First-principles data

formula & space group & theory & result \\
\hline
Ac5Sn2O12 & C2/m & r2SCAN & free-carrier plasma frequency 0.62 eV; Fermi-surface rms average of vF 0.68 ×10⁵ m/s; ρλ 95.8 ×10⁻¹⁶ Ω m²; lowest free-carrier plasma energy 0.53 eV; highest plasma frequency ωp in any direction 0.73 eV; product of bulk resistivity and mean free path (ρ0λ) along the optimal axis 76.7 ×10⁻¹⁶ Ω m² \\
LaYMgZn & F-43m & r2SCAN & free-carrier plasma frequency 3.01 eV; Fermi-surface rms average of vF 2.85 ×10⁵ m/s; ρλ 16.8 ×10⁻¹⁶ Ω m² \\
Pu4C2Cl5 & Immm & r2SCAN & free-carrier plasma frequency 0.77 eV; Fermi-surface rms average of vF 1.00 ×10⁵ m/s; ρλ 130 ×10⁻¹⁶ Ω m²; lowest free-carrier plasma energy 0.18 eV; highest plasma frequency ωp in any direction 1.17 eV; product of bulk resistivity and mean free path (ρ0λ) along the optimal axis 57.3 ×10⁻¹⁶ Ω m² \\
CoRuIr & Cmcm & r2SCAN & free-carrier plasma frequency 4.36 eV; Fermi-surface rms average of vF 2.98 ×10⁵ m/s; ρλ 8.74 ×10⁻¹⁶ Ω m²; lowest free-carrier plasma energy 2.78 eV; highest plasma frequency ωp in any direction 5.13 eV; product of bulk resistivity and mean free path (ρ0λ) along the optimal axis 6.59 ×10⁻¹⁶ Ω m² \\
HfCrP & Pnma & r2SCAN & free-carrier plasma frequency 1.48 eV; Fermi-surface rms average of vF 2.23 ×10⁵ m/s; ρλ 53.3 ×10⁻¹⁶ Ω m²; lowest free-carrier plasma energy 1.39 eV; highest plasma frequency ωp in any direction 1.62 eV; product of bulk resistivity and mean free path (ρ0λ) along the optimal axis 45.7 ×10⁻¹⁶ Ω m² \\
La2Ni3InGe4 & P-4m2 & r2SCAN & free-carrier plasma frequency 3.94 eV; Fermi-surface rms average of vF 5.00 ×10⁵ m/s; ρλ 17.2 ×10⁻¹⁶ Ω m²; lowest free-carrier plasma energy 2.29 eV; highest plasma frequency ωp in any direction 4.54 eV; product of bulk resistivity and mean free path (ρ0λ) along the optimal axis 13.3 ×10⁻¹⁶ Ω m² \\
PdCu6Sn & P-6m2 & r2SCAN & free-carrier plasma frequency 5.69 eV; Fermi-surface rms average of vF 7.63 ×10⁵ m/s; ρλ 12.1 ×10⁻¹⁶ Ω m²; lowest free-carrier plasma energy 5.24 eV; highest plasma frequency ωp in any direction 6.49 eV; product of bulk resistivity and mean free path (ρ0λ) along the optimal axis 9.57 ×10⁻¹⁶ Ω m² \\
Mg4PdGa2 & Cmmm & r2SCAN & free-carrier plasma frequency 5.84 eV; Fermi-surface rms average of vF 9.76 ×10⁵ m/s; ρλ 14.8 ×10⁻¹⁶ Ω m²; lowest free-carrier plasma energy 4.85 eV; highest plasma frequency ωp in any direction 7.14 eV; product of bulk resistivity and mean free path (ρ0λ) along the optimal axis 10.7 ×10⁻¹⁶ Ω m² \\
La3Al2Si4 & C2/m & r2SCAN & free-carrier plasma frequency 3.28 eV; Fermi-surface rms average of vF 4.60 ×10⁵ m/s; ρλ 22.5 ×10⁻¹⁶ Ω m²; lowest free-carrier plasma energy 2.94 eV; highest plasma frequency ωp in any direction 3.50 eV; product of bulk resistivity and mean free path (ρ0λ) along the optimal axis 19.4 ×10⁻¹⁶ Ω m² \\
YCu2AlSi & I4mm & r2SCAN & free-carrier plasma frequency 5.93 eV; Fermi-surface rms average of vF 8.53 ×10⁵ m/s; ρλ 12.3 ×10⁻¹⁶ Ω m²; lowest free-carrier plasma energy 5.45 eV; highest plasma frequency ωp in any direction 6.79 eV; product of bulk resistivity and mean free path (ρ0λ) along the optimal axis 9.65 ×10⁻¹⁶ Ω m² \\
La4ZnIn2 & R-3m & r2SCAN & free-carrier plasma frequency 1.54 eV; Fermi-surface rms average of vF 2.07 ×10⁵ m/s; ρλ 46.0 ×10⁻¹⁶ Ω m²; lowest free-carrier plasma energy 1.36 eV; highest plasma frequency ωp in any direction 1.62 eV; product of bulk resistivity and mean free path (ρ0λ) along the optimal axis 39.9 ×10⁻¹⁶ Ω m² \\
PdGaAl & I4mm & r2SCAN & free-carrier plasma frequency 6.89 eV; Fermi-surface rms average of vF 11.1 ×10⁵ m/s; ρλ 11.7 ×10⁻¹⁶ Ω m²; lowest free-carrier plasma energy 4.34 eV; highest plasma frequency ωp in any direction 7.86 eV; product of bulk resistivity and mean free path (ρ0λ) along the optimal axis 9.19 ×10⁻¹⁶ Ω m² \\
Mg7Ga2Al2 & P-1 & r2SCAN & free-carrier plasma frequency 5.13 eV; Fermi-surface rms average of vF 7.81 ×10⁵ m/s; ρλ 15.5 ×10⁻¹⁶ Ω m²; lowest free-carrier plasma energy 4.73 eV; highest plasma frequency ωp in any direction 5.61 eV; product of bulk resistivity and mean free path (ρ0λ) along the optimal axis 13.6 ×10⁻¹⁶ Ω m² \\
HfAg5 & C2/m & r2SCAN & free-carrier plasma frequency 4.70 eV; Fermi-surface rms average of vF 5.79 ×10⁵ m/s; ρλ 13.6 ×10⁻¹⁶ Ω m²; lowest free-carrier plasma energy 4.03 eV; highest plasma frequency ωp in any direction 5.53 eV; product of bulk resistivity and mean free path (ρ0λ) along the optimal axis 10.2 ×10⁻¹⁶ Ω m² \\
L12 LuAl3 & Pm-3m & r2SCAN & free-carrier plasma frequency 6.31 eV; Fermi-surface rms average of vF 10.2 ×10⁵ m/s; ρλ 13.4 ×10⁻¹⁶ Ω m² \\
Fe2CoSnC & Cmmm & r2SCAN & free-carrier plasma frequency 2.44 eV; Fermi-surface rms average of vF 2.53 ×10⁵ m/s; ρλ 21.5 ×10⁻¹⁶ Ω m²; lowest free-carrier plasma energy 2.05 eV; highest plasma frequency ωp in any direction 2.86 eV; product of bulk resistivity and mean free path (ρ0λ) along the optimal axis 16.2 ×10⁻¹⁶ Ω m² \\